DFT results

1. beryllium aluminate (100) with a tungsten carbide (10-10) overlayer: r2SCAN+rVV10 (remark: this method failed a lab check: work of separation) ideal work of separation 1.33 J m⁻²
2. Cu₂HgSiSe₄(110)/holmium nitride (100) interface: r2SCAN+rVV10 with HSE06 band edges (remark: 4f levels left out) hole barrier from Cu₂HgSiSe₄ into HoN -0.393 eV, electron barrier from HoN into Cu₂HgSiSe₄ -0.182 eV
3. WRh [Pmma], partner: MgO(001), face: (1 0 0): DFT (r2SCAN) r2SCAN-calculated adhesion work W_adh at the interface with MgO(001) 0.55 J m⁻², r2SCAN wetting ratio Wa/Wc on MgO(001) substrates 0.11, interface energy with MgO(001) (r2SCAN) 3.16 J m⁻²
4. Mg₃Sn₂O₇ [Cmc2₁], (010) surface: DFT (r2SCAN) specific surface energy 1.50 J m⁻²
5. Fm-3m Au(100) on Fm-3m CrN(100): r2SCAN+rVV10 (remark: this method failed a lab check: work of separation) ideal work of separation 1.74 J m⁻²
6. aluminum arsenate (0001) with a platinum(111) overlayer: r2SCAN+rVV10 d_min (film–substrate) 2.08 Å, interface dipole 0.798 eV
7. film of vanadium on Ga₂AsSb(110): DFT (r2SCAN) areal energy density of the interface 0.568 J m⁻²
8. Fm-3m Cs2ZrCl6(110) on P-62m NaO(10-10): r2SCAN+rVV10 with HSE06 band edges hole barrier from Cs₂ZrCl₆ into NaO -2.03 eV, electron barrier from NaO into Cs₂ZrCl₆ -1.09 eV